{"compound": "ordered In0.25Al0.75P", "space_group": "P-43m, #215", "system": "Au_In defect, alloy with an ordered atomic arrangement", "method": "DD-RSH-CAM", "closest gold–phosphorus distance, charge state +1 [angstrom]": 2.47, "displacement of Au from the lattice site in charge state +1 [angstrom]": 0.01, "closest gold–phosphorus distance, charge state 0 [angstrom]": 2.41, "displacement of Au from the lattice site in charge state 0 [angstrom]": 0.14, "closest gold–phosphorus distance, charge state -2 [angstrom]": 2.45, "displacement of Au from the lattice site in charge state -2 [angstrom]": 0.01}